Simulation summary

Cu(CF3C(O)CC(CF3)O)(hfac) adsorbed on Al/Cu-terminated θ-CuAl2(101), hfac: hexafluoroacetylacetonate by rev-vdW-DF2 (remark: the surface itself rearranges) => adsorbate net charge from Bader charge analysis -3.28 e, ΔWF on adsorption, 1.88 nm² per adsorbate 0.61 eV, highest harmonic vibrational frequency of the adsorbate 3127 cm^-1
Ir(CH2CHCHCH)Cp adsorbed on Ir(100) by rev-vdW-DF2 => adsorbate net charge from Bader charge analysis 0.15 e, ΔWF on adsorption, 1.86 nm² per adsorbate -1.23 eV, highest harmonic vibrational frequency of the adsorbate 3160 cm^-1
SiIOC(CH3)(CHC(CH3)(O)) adsorbed on Sc/Si-terminated ScSi(010) (axes c < a < b) by rev-vdW-DF2 (remark: some starts fell apart, so it may be short-lived) => adsorbate net charge from Bader charge analysis -1.92 e, ΔWF on adsorption, 1.16 nm² per adsorbate 0.65 eV, highest harmonic vibrational frequency of the adsorbate 3052 cm^-1
Si3H8 adsorbed on Si-terminated NbSi2(10-12) precovered with 9.1 Cl per nm², 1.53 nm² cell by rev-vdW-DF2 (remark: the surface itself rearranges; an adsorbed state may be short-lived; it may split as it lands; the layer has a lower arrangement that the search missed; the search may have missed a lower arrangement of the layer; may include a further rebuilding of the surface) => adsorbate net charge from Bader charge analysis 0.02 e, Δφ on adsorption 0.00 eV, highest harmonic vibrational frequency of the adsorbate 2170 cm^-1
HCO(ads) on C6H6-precovered Mo(321) with a C6H6 areal density of 1.2 × 10^14 cm⁻², 1.67 nm² cell by rev-vdW-DF2 => adsorbate net charge from Bader charge analysis -1.20 e, Δφ on adsorption 0.03 eV, highest harmonic vibrational frequency of the adsorbate 2919 cm^-1
W(NtBu)2(NMe2)2 adsorbed on bare rutile TiO2(110), coverage 0.65 per nm², intact by r²SCAN+rVV10 (remark: partly dissociated, with a bond stretched by over 18%; at best metastable, as a reacted form is lower in r2SCAN+rVV10) => Q_Bader(adsorbate), net 0.29 e, vacuum-level change caused by the adsorbate -0.92 eV
CH3CO(ads) on NiAl(100) with Al termination by rev-vdW-DF2 => adsorbate net charge from Bader charge analysis -2.25 e, ΔWF on adsorption, 1.0 nm² per adsorbate -0.09 eV, highest harmonic vibrational frequency of the adsorbate 2981 cm^-1
H2 on Rh(211) in the presence of preadsorbed EtCp (2.2 ligands/nm²), 1.78 nm² cell by rev-vdW-DF2 (remark: it may split as it lands; the search may have missed a lower arrangement of the layer) => adsorbate net charge from Bader charge analysis -0.02 e, Δφ on adsorption 0.00 eV, highest harmonic vibrational frequency of the adsorbate 4190 cm^-1